formula	space group	case	method	result
Nb₂PtSe₂S₄	C2/m	-	r²SCAN+rVV10	E_exf 22.2 meV Å⁻²; exfoliation energy E_exf 75 meV atom⁻¹; N(EF) of the monolayer 0.17 per eV per atom; band overlap energy of an isolated layer 0.53 eV; Φ_monolayer 5.45 eV
Sr₂InTaO₆	C2/m	In antisite on the Sr site (InSr), at the allowed chemical potentials that minimize its formation energy	r²SCAN with HSE06 band edges	defect formation energy of the +1 charge state for EF at the valence band edge -1.88 eV; defect formation energy of the 0 charge state for EF at the valence band edge 1.84 eV; defect formation energy of the -1 charge state for EF at the valence band edge 4.85 eV; defect formation energy of the -2 charge state for EF at the valence band edge 10.35 eV; defect formation energy of the -3 charge state for EF at the valence band edge 15.17 eV
Ge₄TeSe₃	Pmn2₁	(0 1 0) facet, terminated by 2 Ge, with 2 Se beneath, from the bulk band edges	HSE06	VBM depth below vacuum 4.56 eV
C	Fd3̄m	migration of the B interstitial, diamond-cubic, q=+1	r2SCAN	3D migration barrier 0.80 eV